DFT results

DFT (PBEsol) gives Cu2ZnPbSe4 [I-4] a formation energy per atom of -0.29 eV/atom.

PET-MAD-S 1.6 (machine-learned potential) gives BaGa2Se2Te2 [Cccm] a formation energy per atom of -1.12 eV/atom.

DFT (PBEsol) gives Pd2Ga2Al [P-3m1] a formation energy per atom of -0.65 eV/atom.

DFT-LDA predicts that PdTeI₂ [P2₁/m, monoclinic] (remark: doubtful: it includes the strain energy of another functional's geometry) has a formation energy per atom of -0.53 eV/atom.

r2SCAN+D3(BJ)-ATM gives In2Al2AsSb3 [Pmm2] a formation energy per atom of -0.26 eV/atom.

BLYP predicts that Pt2AgZn [P4/mmm] has a formation energy per atom of -0.34 eV/atom.

HSE06 hybrid DFT predicts that BiGaO₂S [P4mm, tetragonal] has a formation energy per atom of -1.25 eV/atom.

PET-OMat-S (machine-learned potential) gives CaRuSn [P4/nmm, tetragonal] a formation energy per atom of -0.38 eV/atom.

LAK gives CdPb₃Se₂STe [Cm, monoclinic] (remark: doubtful: it includes the strain energy of another functional's geometry) a formation energy per atom of -0.58 eV/atom.

DFT (PBEsol) gives Hf₃TiS₈ [R3̄m, rhombohedral] a formation energy per atom of -1.52 eV/atom.

DFT (PBEsol) predicts that Sr2B2S5 [P1] has a formation energy per atom of -1.19 eV/atom.

RPA@r2SCAN predicts that LiIrSe2 [R-3m] has a formation energy per atom of -0.67 eV/atom.

r2SCAN+D3(BJ)-ATM predicts that MgY2O4 [Imma] has a formation energy per atom of -3.50 eV/atom.

HSE06 hybrid DFT gives Ba2InRh3O8 [R3m] a formation energy per atom of -1.56 eV/atom.

HSE06 hybrid DFT gives TaV₃Pt₄ [I4/mmm, tetragonal] a formation energy per atom of -0.70 eV/atom.

r2SCAN meta-GGA gives Ti4Cd3 [P6/mmm] (remark: doubtful) a formation energy per atom of 0.09 eV/atom.

r2SCAN meta-GGA gives SrBe₂P₂ [I4/mmm, tetragonal] a formation energy per atom of -0.83 eV/atom.

SG4 predicts that Sn3Si2Ge2C3 [Cm] has a formation energy per atom of 0.43 eV/atom.

SevenNet-0 (machine-learned potential) gives RbTcF₆ [Fm3̄m, cubic] a formation energy per atom of -2.33 eV/atom.

DFT-LDA predicts that Pb₃Si₅Ge₈ [R3m, rhombohedral] (remark: doubtful: it includes the strain energy of another functional's geometry) has a formation energy per atom of 0.18 eV/atom.

DFT (PBEsol) gives Rb₂P₃N₃ [Fmmm, orthorhombic] a formation energy per atom of 0.11 eV/atom.

SevenNet-l3i5 (machine-learned potential) gives molybdenum tetraboride [P6₃/mmc, hexagonal] a formation energy per atom of -0.17 eV/atom.

DFT (PBEsol) predicts that RbNaLiAs [R3m, rhombohedral] has a formation energy per atom of -0.42 eV/atom.

r2SCAN meta-GGA gives Au₂AgSn [P4/mmm, tetragonal] a formation energy per atom of -0.04 eV/atom.